Calculated properties

Fr$_{2}$PoSe$_{2}$ [Cmc2$_{1}$] was studied in r2SCAN+rVV10, where its EFG V$_{zz}$ (Po) equals -227 ×10²¹ V/m² and its η of the EFG at Po equals 0.10.

Fr$_{2}$SnCl$_{6}$ [Fm$\bar{3}$m] was studied in r2SCAN+rVV10, where its EFG V$_{zz}$ (Fr) equals 0.00 ×10²¹ V/m², its EFG V$_{zz}$ (Sn) equals 0.00 ×10²¹ V/m², its EFG V$_{zz}$ (Cl) equals 16.5 ×10²¹ V/m², its η of the EFG at Cl equals 0.00, its Cl quadrupolar coupling constant C$_{Q}$ (absolute value) equals 32.7 MHz and its maximum chlorine nuclear quadrupole resonance (NQR) frequency equals 16.3 MHz.

Within r2SCAN+rVV10, SbTeCl [P6$_{3}$mc] is found to have an EFG V$_{zz}$ (Sb) of -2.13 ×10²¹ V/m², a η of the EFG at Sb of 0.00, a Sb quadrupolar coupling constant C$_{Q}$ (absolute value) of 28.0 MHz, a maximum antimony nuclear quadrupole resonance (NQR) frequency of 8.40 MHz, an EFG V$_{zz}$ (Te) of -6.32 ×10²¹ V/m² and a η of the EFG at Te of 0.00.

Hf3Ga [Pm-3m] was studied in r²SCAN, where its EFG V$_{zz}$ (Hf) equals -11.5 ×10²¹ V/m², its η of the EFG at Hf equals 0.00, its Hf quadrupolar coupling constant C$_{Q}$ (absolute value) equals 935 MHz, its maximum hafnium nuclear quadrupole resonance (NQR) frequency equals 200 MHz and its EFG V$_{zz}$ (Ga) equals 0.00 ×10²¹ V/m².

Within r²SCAN, W$_{4}$Mo$_{4}$Cr [Fmmm] is found to have an EFG V$_{zz}$ (Mo) of 0.49 ×10²¹ V/m², a η of the EFG at Mo of 0.56, a Mo quadrupolar coupling constant C$_{Q}$ (absolute value) of 0.260 MHz, a maximum molybdenum nuclear quadrupole resonance (NQR) frequency of 0.074 MHz, an EFG V$_{zz}$ (Cr) of 0.25 ×10²¹ V/m² and a η of the EFG at Cr of 0.91.

Within r²SCAN, BaIrSn$_{2}$Ge [I4mm] is found to have an EFG V$_{zz}$ (Ge) of -10.8 ×10²¹ V/m², a η of the EFG at Ge of 0.00, a Ge quadrupolar coupling constant C$_{Q}$ (absolute value) of 51.3 MHz and a maximum germanium nuclear quadrupole resonance (NQR) frequency of 8.56 MHz.

CrSnS2 [C2/m] was studied in r²SCAN, where its EFG V$_{zz}$ (S) equals 4.04 ×10²¹ V/m², its η of the EFG at S equals 0.05, its S quadrupolar coupling constant C$_{Q}$ (absolute value) equals 6.78 MHz and its maximum sulfur nuclear quadrupole resonance (NQR) frequency equals 3.39 MHz.

Within r²SCAN, FrLiLa2O4 [Cmcm] is found to have an EFG V$_{zz}$ (Fr) of 22.5 ×10²¹ V/m², a η of the EFG at Fr of 0.45, an EFG V$_{zz}$ (Li) of 0.22 ×10²¹ V/m², a η of the EFG at Li of 0.20, a Li quadrupolar coupling constant C$_{Q}$ (absolute value) of 0.210 MHz and a maximum lithium nuclear quadrupole resonance (NQR) frequency of 0.106 MHz.

La4AuAsTe2 [P2/m] was studied in r2SCAN+rVV10, where its EFG V$_{zz}$ (As) equals 1.45 ×10²¹ V/m², its η of the EFG at As equals 0.40, its As quadrupolar coupling constant C$_{Q}$ (absolute value) equals 10.9 MHz and its maximum arsenic nuclear quadrupole resonance (NQR) frequency equals 5.61 MHz.

La$_{2}$Au$_{3}$GaGe$_{4}$ [P$\bar{4}$m2] was studied in r²SCAN, where its EFG V$_{zz}$ (La) equals 3.07 ×10²¹ V/m², its η of the EFG at La equals 0.76, its La quadrupolar coupling constant C$_{Q}$ (absolute value) equals 15.3 MHz, its maximum lanthanum nuclear quadrupole resonance (NQR) frequency equals 3.08 MHz, its EFG V$_{zz}$ (Ga) equals -8.21 ×10²¹ V/m² and its η of the EFG at Ga equals 0.00.

TiGeO$_{4}$ [P2$_{1}$/c] was studied in r²SCAN, where its EFG V$_{zz}$ (Ti) equals -3.35 ×10²¹ V/m², its η of the EFG at Ti equals 0.96, its Ti quadrupolar coupling constant C$_{Q}$ (absolute value) equals 20.0 MHz, its maximum titanium nuclear quadrupole resonance (NQR) frequency equals 3.87 MHz, its EFG V$_{zz}$ (Ge) equals -2.38 ×10²¹ V/m² and its η of the EFG at Ge equals 0.33.

CuSiF$_{6}$·4H$_{2}$O [P2$_{1}$/c] was studied in r2SCAN+U+rVV10, where its EFG V$_{zz}$ (Cu) equals -20.8 ×10²¹ V/m², its η of the EFG at Cu equals 0.03, its Cu quadrupolar coupling constant C$_{Q}$ (absolute value) equals 110 MHz, its maximum copper nuclear quadrupole resonance (NQR) frequency equals 55.2 MHz, its EFG V$_{zz}$ (Si) equals -0.11 ×10²¹ V/m² and its η of the EFG at Si equals 0.98.